Q: What does HISS give for Li on C's site in C in Fd-3m (net spin 2 μB at charge -1 and 1 μB at charge -2) (remark: such values missed their lab check)?
A: The vertical PL energy, conduction band electron captured by the defect at q = -1 is 2.13 eV, the vertical electron photoionization energy of the defect in charge state -2 is 2.54 eV, the photon energy of vertical emission on hole capture at charge -2, if radiative is 3.48 eV and the optical ionization energy (vertical) for hole detrapping from charge -1 is 3.88 eV.

Q: What does HISS give for Pd on Ge's site in diamond-cubic Ge in Fd-3m (net spin 0 μB at charge 0 and 1 μB at charge -1) (remark: the spin is unsure; such values missed their lab check)?
A: The vertical PL energy, conduction band electron captured by the defect at q = 0 is 0.37 eV, the vertical electron photoionization energy of the defect in charge state -1 is 0.68 eV, the photon energy of vertical emission on hole capture at charge -1, if radiative is 0.38 eV and the optical ionization energy (vertical) for hole detrapping from charge 0 is 0.69 eV.

Q: What does DD-r²SCAN give for Cd replacing Ge in rutile GeO2 (net spin 1 μB at charge -1 and 0 μB at charge -2) (remark: such values missed their lab check)?
A: The vertical PL energy, conduction band electron captured by the defect at q = -1 is 2.30 eV, the vertical electron photoionization energy of the defect in charge state -2 is 3.87 eV, the photon energy of vertical emission on hole capture at charge -2, if radiative is 1.13 eV and the optical ionization energy (vertical) for hole detrapping from charge -1 is 2.70 eV.

Q: What does DFT-HSE06 give for Tc replacing Ti in rutile (TiO2) (net spin 0 μB at charge +3 and 1 μB at charge +2) (remark: depends on the cell's size; such energies were too low in their lab check)?
A: The vertical PL energy, conduction band electron captured by the defect at q = +3 is 1.45 eV and the vertical electron photoionization energy of the defect in charge state +2 is 3.27 eV.

Task: estimate the DD-r²SCAN result for Ni on Zn's site in wurtzite ZnO in P63mc (net spin 3 μB at charge +1 and 2 μB at charge 0) (remark: such values missed their lab check).
Answer: vertical PL energy, conduction band electron captured by the defect at q = +1 1.05 eV, vertical electron photoionization energy of the defect in charge state 0 3.03 eV, photon energy of vertical emission on hole capture at charge 0, if radiative 0.32 eV and optical ionization energy (vertical) for hole detrapping from charge +1 2.30 eV

Task: estimate the HISS result for Rh replacing Si in 3C-SiC in F-43m (net spin 0 μB at charge +1 and 1 μB at charge 0) (remark: such values missed their lab check).
Answer: vertical PL energy, conduction band electron captured by the defect at q = +1 0.51 eV, vertical electron photoionization energy of the defect in charge state 0 1.20 eV, photon energy of vertical emission on hole capture at charge 0, if radiative 1.56 eV and optical ionization energy (vertical) for hole detrapping from charge +1 2.24 eV

Task: estimate the DD-r²SCAN result for the Cd–Zn complex (Cd_Ga–Zn_Ga) in Ga1 N1 (net spin 2 μB at charge 0 and 1 μB at charge -1) (remark: such values missed their lab check).
Answer: vertical PL energy, conduction band electron captured by the defect at q = 0 2.63 eV and optical ionization energy (vertical) for hole detrapping from charge 0 1.07 eV

Task: estimate the DD-r²SCAN result for Bi replacing Si in sinoite (Si2N2O) (net spin 0 μB at charge +1 and 1 μB at charge 0) (remark: such values missed their lab check).
Answer: vertical PL energy, conduction band electron captured by the defect at q = +1 4.00 eV, vertical electron photoionization energy of the defect in charge state 0 6.64 eV, photon energy of vertical emission on hole capture at charge 0, if radiative 1.40 eV and optical ionization energy (vertical) for hole detrapping from charge +1 4.05 eV

Task: estimate the DFT-HSE06 result for F on O's site next to interstitial H in HfZrO4 in Pc (on the O site with 1 Hf + 2 Zr neighbours at a mean 2.11 Å, net spin 1 μB at charge +1 and 0 μB at charge 0, in a metastable form at charge +1) (remark: one charge is never the lowest (negative U); such energies were too low in their lab check).
Answer: vertical PL energy, conduction band electron captured by the defect at q = +1 1.78 eV and vertical electron photoionization energy of the defect in charge state 0 5.24 eV

Task: estimate the DFT-HSE06 result for Ta replacing Al in α-Al2O3 in R-3c (net spin 1 μB at charge +1 and 2 μB at charge 0) (remark: such energies were too low in their lab check).
Answer: vertical PL energy, conduction band electron captured by the defect at q = +1 1.42 eV, vertical electron photoionization energy of the defect in charge state 0 3.75 eV, photon energy of vertical emission on hole capture at charge 0, if radiative 4.36 eV and optical ionization energy (vertical) for hole detrapping from charge +1 6.70 eV

Task: estimate the DFT-r2SCAN result for vanadium (V, which isn't a vacancy) on Y's site in cubic Y2O3 in Ia-3 (on the Y site with 6 O neighbours at a mean 2.28 Å, net spin 0 μB at charge +2 and 1 μB at charge +1) (remark: the host also self-traps holes; such energies were too low in their lab check).
Answer: photon energy of vertical emission on hole capture at charge +1, if radiative 0.55 eV and optical ionization energy (vertical) for hole detrapping from charge +2 2.83 eV

Task: estimate the DFT-r2SCAN result for Sn on As's site in zinc-blende GaAs in F-43m (net spin 1 μB at charge 0 and 0 μB at charge -1) (remark: depends on the cell's size; such energies were too low in their lab check).
Answer: vertical PL energy, conduction band electron captured by the defect at q = 0 0.73 eV, vertical electron photoionization energy of the defect in charge state -1 0.87 eV, photon energy of vertical emission on hole capture at charge -1, if radiative 0.09 eV and optical ionization energy (vertical) for hole detrapping from charge 0 0.22 eV

Task: estimate the DFT-HSE06 result for a pair made of substitutional Au and interstitial vanadium in Si (net spin 2 μB at charge 0 and 3 μB at charge -1) (remark: such energies were too low in their lab check).
Answer: vertical PL energy, conduction band electron captured by the defect at q = 0 0.29 eV, vertical electron photoionization energy of the defect in charge state -1 0.50 eV, photon energy of vertical emission on hole capture at charge -1, if radiative 0.64 eV and optical ionization energy (vertical) for hole detrapping from charge 0 0.85 eV

Q: What does DD-r²SCAN give for Ru on Cd's site in zinc-blende CdTe in F-43m (net spin 3 μB at charge +1 and 4 μB at charge 0, in a metastable form at charge +1) (remark: a lower electronic state was found; such values missed their lab check)?
A: The vertical PL energy, conduction band electron captured by the defect at q = +1 is 1.30 eV and the optical ionization energy (vertical) for hole detrapping from charge +1 is 0.50 eV.

Task: estimate the DFT-HSE06 result for Y on Hf's site next to interstitial H in monoclinic HfO2 in P21/c (net spin 1 μB at charge -1 and 0 μB at charge -2, in a metastable form at charge -1) (remark: one charge is never the lowest (negative U); the pair isn't bound at some charges; the host also self-traps holes; such energies were too low in their lab check).
Answer: photon energy of vertical emission on hole capture at charge -2, if radiative 1.15 eV and optical ionization energy (vertical) for hole detrapping from charge -1 4.88 eV

Task: estimate the HISS result for the Mg–vacancy complex (Mg_Ga–V_Ga) in β-Ga2O3 in C2/m (on the Ga site with 4 O neighbours at a mean 1.84 Å and the Ga site with 6 O neighbours at a mean 2.00 Å, net spin 1 μB at charge +1 and 2 μB at charge 0, in a metastable form at charge +1 and 0) (remark: the same atoms are lower as another defect; may be a broken-symmetry spin state; one charge is never the lowest (negative U); the pair isn't bound at some charges; such values missed their lab check).
Answer: vertical PL energy, conduction band electron captured by the defect at q = +1 2.25 eV and vertical electron photoionization energy of the defect in charge state 0 5.02 eV

Task: estimate the DFT-r2SCAN result for the Zn–H complex (Zn_Al–H_i) in Al1 N1 (net spin 1 μB at charge +1 and 0 μB at charge 0) (remark: one charge would lose its carrier to a band; such energies were too low in their lab check).
Answer: vertical PL energy, conduction band electron captured by the defect at q = +1 4.67 eV and optical ionization energy (vertical) for hole detrapping from charge +1 0.24 eV

Task: estimate the DD-r²SCAN result for Tc replacing Mg in Mg1 O1 (net spin 1 μB at charge 0 and 0 μB at charge -1) (remark: such values missed their lab check).
Answer: vertical PL energy, conduction band electron captured by the defect at q = 0 0.92 eV, vertical electron photoionization energy of the defect in charge state -1 3.41 eV, photon energy of vertical emission on hole capture at charge -1, if radiative 5.21 eV and optical ionization energy (vertical) for hole detrapping from charge 0 7.71 eV

Q: What does DD-r²SCAN give for Ta on Ga's site in zinc-blende GaP in F-43m (net spin 0 μB at charge +2 and 1 μB at charge +1) (remark: such values missed their lab check)?
A: The vertical PL energy, conduction band electron captured by the defect at q = +2 is 1.90 eV, the vertical electron photoionization energy of the defect in charge state +1 is 2.16 eV, the photon energy of vertical emission on hole capture at charge +1, if radiative is 0.19 eV and the optical ionization energy (vertical) for hole detrapping from charge +2 is 0.46 eV.

Q: What does DFT-HSE06 give for Rh replacing Ti in antiferrodistortive SrTiO3 (net spin 1 μB at charge 0 and 0 μB at charge -1) (remark: depends on the cell's size; may include a distortion of the host itself; such energies were too low in their lab check)?
A: The vertical PL energy, conduction band electron captured by the defect at q = 0 is 1.24 eV, the vertical electron photoionization energy of the defect in charge state -1 is 2.91 eV, the photon energy of vertical emission on hole capture at charge -1, if radiative is 0.44 eV and the optical ionization energy (vertical) for hole detrapping from charge 0 is 2.11 eV.

Q: What does DD-r²SCAN give for Hf on Si's site next to Mg on Si's site in beta-Si3N4 in P63/m (net spin 1 μB at charge +1 and 0 μB at charge 0, in a metastable form at charge 0) (remark: such values missed their lab check)?
A: The vertical PL energy, conduction band electron captured by the defect at q = +1 is 5.20 eV and the optical ionization energy (vertical) for hole detrapping from charge +1 is 1.76 eV.

Q: What does DFT-r2SCAN give for a Sb-on-Ga antisite in Ga1 Sb1 (net spin 0 μB at charge +2 and 1 μB at charge +1) (remark: such energies were too low in their lab check)?
A: The vertical PL energy, conduction band electron captured by the defect at q = +2 is 0.21 eV, the vertical electron photoionization energy of the defect in charge state +1 is 0.37 eV, the photon energy of vertical emission on hole capture at charge +1, if radiative is 0.06 eV and the optical ionization energy (vertical) for hole detrapping from charge +2 is 0.21 eV.

Q: What does DFT-HSE06 give for Pt replacing Zr in monoclinic ZrO2 (net spin 1 μB at charge -1 and 0 μB at charge -2, in a metastable form at charge -2) (remark: one charge is never the lowest (negative U); such energies were too low in their lab check)?
A: The vertical PL energy, conduction band electron captured by the defect at q = -1 is 0.35 eV and the vertical electron photoionization energy of the defect in charge state -2 is 2.75 eV.